Computed values

[DFT-HSE06] C14H10N6S4Zn in P2_12_12, vacancy on the N sublattice (V_{N}), Wyckoff position 4c at (0.11, 0.05, 0.4) (remark: further charges may be stable): ε(0/+) − Ev = 1.97 eV, donor ionization energy (0/+) = 0.67 eV
[r²SCAN with HSE06 band edges] ordered In0.25Al0.75P in P-43m, Si incorporated on the Al sublattice (Si_{Al}): ε(0/+) − Ev = 2.33 eV, donor ionization energy (0/+) = 0.08 eV